DFT results

## BiNiLa2 (Pnma, No. 62)
r²SCAN+rVV10 results
enthalpy of formation: -0.8 eV/atom

## KH2S3 (P1, No. 1)
r²SCAN+rVV10 results
enthalpy of formation: -0.5 eV/atom

## SrLuGa3S7 (P31c)
r²SCAN+rVV10 results
enthalpy of formation: -1.4 eV/atom

## In2CuPS2 (I-4m2, No. 119)
r²SCAN results
enthalpy of formation: -0.5 eV/atom

## Bi2YLu (R-3m, No. 166)
r²SCAN results
enthalpy of formation: -1.0 eV/atom

## K2LaSb3O10 (I41/amd)
r²SCAN results
enthalpy of formation: -2.0 eV/atom

## Ag (Im-3m)
r²SCAN results
enthalpy of formation: 0.0 eV/atom

## Ca7H12F2 (C2/m, No. 12)
r²SCAN results
enthalpy of formation: -1.2 eV/atom

## ZnCs4Se3 (P213, No. 198)
r²SCAN+rVV10 results
enthalpy of formation: -1.3 eV/atom

## Se16O31 (C2, No. 5)
r²SCAN+rVV10 results
enthalpy of formation: -0.7 eV/atom

## Al16InCu15Te16S16 (P1, No. 1), spin-restricted
B3LYP results
enthalpy of formation: -0.8 eV/atom

## Pt3Sc2Y3 (P63/mcm, No. 193)
r²SCAN results
enthalpy of formation: -1.1 eV/atom

## Al2Ir4Zr2Ba (P4/nmm, No. 129)
r²SCAN results
enthalpy of formation: -0.8 eV/atom

## SnZn3O2F6 (P2/m, No. 10)
r²SCAN+rVV10 results
enthalpy of formation: -2.4 eV/atom

## Be2Zr2Sb (R-3m, No. 166)
r²SCAN results
enthalpy of formation: -0.4 eV/atom

## Ga3PtTe (R-3m, No. 166)
r²SCAN+D4 results
enthalpy of formation: -0.5 eV/atom

## Ag15InSn7TcSe8S16 (P1)
r²SCAN results
enthalpy of formation: -0.3 eV/atom

## TaNaCs2Te4 (P42/nnm, No. 134)
r²SCAN+rVV10 results
enthalpy of formation: -0.9 eV/atom

## AlTeO4H (P21/m, No. 11)
r²SCAN+D4 results
enthalpy of formation: -1.9 eV/atom

## Sc14K4Se21 (C2/m, No. 12)
DFT-LDA results
enthalpy of formation: -1.7 eV/atom

## Ti2CaSrO6 (R3, No. 146)
HSE results
enthalpy of formation: -3.3 eV/atom

## In8Ag8SbTe7S7I (P1, No. 1)
HSEsol results
enthalpy of formation: -0.4 eV/atom

## LaLiSi (P4/nmm, No. 129)
optB86b-vdW results
enthalpy of formation: -0.5 eV/atom

## V4SiSb2 (I4/mcm, No. 140)
r²SCAN results
enthalpy of formation: -0.4 eV/atom

## LaBaS2 (R-3m, No. 166)
r²SCAN results
enthalpy of formation: -2.4 eV/atom

## Zr6N7Te2 (P-3m1, No. 164)
r²SCAN results
enthalpy of formation: -1.6 eV/atom

## wadsleyite (Mg2SiO4) (Imma)
HSE results
enthalpy of formation: -2.9 eV/atom
observed: formation enthalpy -2142 kJ/mol (β, 298 K, assessed from calorimetry and phase equilibria)

## Mg3Sb2 (P-3m1, No. 164)
r²SCANh results
enthalpy of formation: -0.5 eV/atom
observed: formation enthalpy -68 kcal/mol

## AlBeCsTe3 (C2/c, No. 15)
r²SCAN+rVV10 results
enthalpy of formation: -0.8 eV/atom

## Bi2Se (P-3m1, No. 164)
r²SCAN+rVV10 results
enthalpy of formation: -0.2 eV/atom

## Mg2GeSe3 (P-3m1, No. 164)
r²SCAN results
enthalpy of formation: -1.0 eV/atom

## Ga2IrNiTh (P4/nmm, No. 129)
r²SCAN results
enthalpy of formation: -0.7 eV/atom